DFT results

DFT (PBEsol) gives a slab model of the (101) surface of NbRh (about 11 Å thick, with Zr for the outermost Nb) an avg. NN distance rNN of 2.686 Å, a thickness d from the bottommost to the topmost atom of 9.377 Å and a nearest-neighbour separation between a substitutional atom and the host film of 2.721 Å. r2SCAN meta-GGA gives the (11-20) surface of AuCuF6 (space group R-3) (10.6 Å film) an avg. NN distance rNN of 1.868 Å, a film thickness t from the outermost nuclear positions of 10.10 Å and a shortest nearest-neighbor distance of 1.734 Å. DFT (PBEsol) gives monoclinic Ge₃Se₂Te(010) (space group P2₁/m, #11) (8.1 Å film) an avg. NN distance rNN of 2.602 Å, a film thickness t from the outermost nuclear positions of 6.220 Å and a shortest nearest-neighbor distance of 2.522 Å. r2SCAN meta-GGA predicts that tetragonal Mn₂Au₃Al(110) (space group P4mm, #99) (9.5 Å film) has an avg. NN distance rNN of 2.683 Å. r2SCAN meta-GGA gives tetragonal BaAg₂Ge₂(100) (space group I4/mmm, #139) (6.8 Å film) an avg. NN distance rNN of 2.730 Å, a film thickness t from the outermost nuclear positions of 4.871 Å and a shortest nearest-neighbor distance of 2.426 Å. r2SCAN meta-GGA gives tetragonal Y₅PdIn₄(110) (space group P4/mmm, #123) (9.9 Å film) an avg. NN distance rNN of 3.111 Å, a film thickness t from the outermost nuclear positions of 7.871 Å and a shortest nearest-neighbor distance of 2.785 Å. DFT (PBEsol) gives a (111) film of Cu2P (about 12 Å thick, with Au for the outermost Cu) an avg. NN distance rNN of 2.326 Å, a thickness d from the bottommost to the topmost atom of 11.09 Å and a nearest-neighbour separation between a substitutional atom and the host film of 2.354 Å. r2SCAN meta-GGA predicts that trigonal Cu₄Zn₃Al₂(101̄0) (space group P3̄m1, #164) (14.3 Å film) (remark: doubtful: the cells may differ in a second way, such as a distortion that only some of them made, so their differences needn't come from the stated change) has an avg. NN distance rNN of 2.510 Å, a film thickness t from the outermost nuclear positions of 12.51 Å and a shortest nearest-neighbor distance of 2.457 Å. DFT (PBEsol) gives brannerite-type UTi₂O₆(110) (10.3 Å film) an avg. NN distance rNN of 1.899 Å, a film thickness t from the outermost nuclear positions of 9.367 Å and a shortest nearest-neighbor distance of 1.803 Å. r2SCAN meta-GGA predicts that the (110) surface of MgAu2Sn (space group Fm-3m) (7.1 Å film) has an avg. NN distance rNN of 2.866 Å, a film thickness t from the outermost nuclear positions of 5.365 Å and a shortest nearest-neighbor distance of 2.805 Å. HSE06 hybrid DFT predicts that the (010) surface plane of orthorhombic Lu₂Te₃ (lutetium sesquitelluride) (space group Fddd, #70) (11.9 Å film) has an avg. NN distance rNN of 2.966 Å, a film thickness t from the outermost nuclear positions of 10.02 Å and a shortest nearest-neighbor distance of 2.918 Å. r2SCAN meta-GGA gives the (110) surface of TaIr (space group P4/mmm) (6.0 Å film) an avg. NN distance rNN of 2.755 Å, a film thickness t from the outermost nuclear positions of 4.009 Å and a shortest nearest-neighbor distance of 2.731 Å.